First-principles data

Task: estimate the rev-vdW-DF2 result for TaWGeSi3 [P4mm, #99] (+1.6% (100) biaxial strain, out-of-plane dimension fixed).
Answer: density of states within about 0.2 eV of the Fermi energy 0.240 states/eV per atom

Task: estimate the LDA result for TaHf4VC3 (tantalum hafnium vanadium carbide) [P3m1, #156] (remark: doubtful: it includes the strain energy of another functional's geometry).
Answer: formation energy per atom -0.60 eV/atom

Q: What does PET-OMat-S (machine-learned potential) give for YZrAl6 intermetallic [P-6m2, #187]?
A: The Hill shear modulus is 45.63 GPa, the VRH Young's modulus is 115.6 GPa, the C11 is 122.9 GPa, the C12 is 56.61 GPa, the C13 is 60.51 GPa and the C33 is 144.5 GPa.

Q: What does r²SCAN give for Ag2PbO2 [C2/c] (-2.4% biaxial strain in the (010) plane) (remark: without LO-TO splitting)?
A: The highest optical phonon frequency at Γ is 509 cm^-1.

Task: estimate the PBEsol result for Y2Sc2Ge2N [I4/mmm, #139].
Answer: density of states within about 0.2 eV of the Fermi energy 0.798 states/eV per atom, Hill shear modulus 66.67 GPa, VRH Young's modulus 163.9 GPa, C11 216.4 GPa, C12 53.29 GPa and C13 44.25 GPa

Task: estimate the HISS result for CdLaYAl intermetallic [F-43m, #216].
Answer: calculated energy band gap 0.00 eV

Task: estimate the r²SCAN result for SiGe [P-3m1, #164].
Answer: volume per atom 21.3 A^3/atom

Q: What does PET-OMat-S (machine-learned potential) give for MgGa2 intermetallic [P6/mmm, #191]?
A: The formation energy per atom is -0.10 eV/atom.
Measurements on MgGa2 (phase not stated) find a formation enthalpy of -34.2 kJ/mol (referred to solid Mg and solid Ga).

Q: What does r²SCAN give for PbBiO2F [P2_1/m, #11] (+0.75% axial strain in the [001] direction)?
A: The static relative permittivity is 27.2.

Task: estimate the PBEsol result for Hf3GeO8 [C2/m] (remark: without LO-TO splitting).
Answer: highest optical phonon frequency at Γ 792 cm^-1

Q: What does PET-OMat-S (machine-learned potential) give for SrGe2Se3 [P-3m1, #164]?
A: The bulk modulus B is 50 GPa.

Q: What does HSE06 give for Ga3NSbAs [Cc, #9]?
A: The formation energy per atom is -0.16 eV/atom.

Q: What does LDA give for NaBiSe2 (sodium bismuth selenide) [R3m, #160]?
A: The effective mass of electrons is 0.15 m0.

Task: estimate the LDA result for AuCd intermetallic [R-3m, #166] (remark: doubtful).
Answer: average Fermi velocity 11.90 10⁵ m/s

Task: estimate the r²SCAN result for SrCaPt2Ga intermetallic [Imm2, #44] (biaxial ε∥ = -1.5%, (010) plane).
Answer: density of states within about 0.2 eV of the Fermi energy 0.353 states/eV per atom, energy difference ΔE with respect to the unstrained lattice 4.878 meV/atom and average in-plane stress (tensile positive) -2.297 GPa

Task: estimate the LDA result for Pb2Ge3 (lead germanide) [Imma, #74] (in the unit cell of Sn2Ge3).
Answer: density of states within about 0.2 eV of the Fermi energy 0.133 states/eV per atom

Task: estimate the rSCAN result for Ca2AsCl [P4/mmm].
Answer: volume per atom 25.6 A^3/atom

Task: estimate the HISS result for kotulskite (PdTe) [P6_3/mmc, #194] (-2.25% axial strain in the [0001] direction).
Answer: density of states within about 0.2 eV of the Fermi energy 0.369 states/eV per atom, average Fermi velocity 7.191 10⁵ m/s, energy difference ΔE with respect to the unstrained lattice 4.102 meV/atom and σ (uniaxial, tension positive) -2.848 GPa

Q: What does HSE06+D3(BJ) give for PtSSe [C2/m, #12]?
A: The calculated energy band gap is 0.80 eV.

Q: What does PBEsol give for NiRh2Zn3 intermetallic [P4/mmm, #123]?
A: The C33 is 258.0 GPa, the C44 is 114.6 GPa, the direction-averaged Drude plasma frequency is 5.476 eV, the basal-plane Drude plasma energy ħω_p is 5.808 eV, the intraband plasma frequency ωp (E ∥ c) is 4.744 eV and the ρ0λ averaged over transport directions is 10.06 10⁻¹⁶ Ω m².

Task: estimate the r²SCAN result for Ga3AlP2As2 [Pmm2, #25] (at a pressure of 1.5 GPa).
Answer: static relative permittivity 11.5

Q: What does AM05 give for TaW3Mo4 intermetallic [Pmmm, #47] (+1.5% (100) biaxial strain, out-of-plane dimension fixed)?
A: The density of states within about 0.2 eV of the Fermi energy is 0.542 states/eV per atom.

Q: What does PBEsol give for Cd3Se2Te [P3m1, #156]?
A: The formation energy per atom is -0.48 eV/atom.

Q: What does vdW-DF give for TaCu intermetallic [P-6m2, #187]?
A: The volume per atom is 16.0 A^3/atom.

Q: What does PET-OMat-S (machine-learned potential) give for V3PtB4 (vanadium platinum boride) [Pmmm, #47]?
A: The formation energy per atom is -0.70 eV/atom.

Q: What does r²SCAN give for Na2In2S3Se [C2, #5] (in the unit cell of Ag2In2S3Se)?
A: The frequency of the lowest Γ-point optical mode (negative values denote imaginary frequencies) is 42.40 cm^-1.

Task: estimate the r²SCAN result for Rb2ZnO2 (rubidium zinc oxide) [I4/mmm, #139].
Answer: mass per unit volume 3.860 g/cm3, average distance from each atom to its closest neighbor 2.174 Å, a-axis length 4.124 Å, unit-cell edge length c 13.57 Å and average Rb-site bond length (5 nearest neighbors) 2.925 Å

Q: What does PBEsol give for ZrNiAl intermetallic [P6_3/mmc, #194]?
A: The density of states within about 0.2 eV of the Fermi energy is 0.530 states/eV per atom, the Hill shear modulus is 37.38 GPa, the VRH Young's modulus is 103.2 GPa, the C11 is 196.3 GPa, the C12 is 173.7 GPa and the C13 is 73.08 GPa.

Q: What does r2SCAN+D3(BJ) give for MgHe2TiF6 [Fm-3m, #225]?
A: The static relative permittivity is 6.1.

Q: What does HSEsol give for LaLuAg2Cu2Zn6 [Imm2, #44]?
A: The volume per atom is 17.1 A^3/atom.

Task: estimate the MACE-MPA-0 (machine-learned potential) result for Ag2HgSiTe2Se2 [Pc].
Answer: formation energy per atom -0.21 eV/atom

Q: What does rVV10 give for InGa5Se5S [Cm, #8] (at a pressure of 3 GPa)?
A: The calculated energy band gap is 0.41 eV.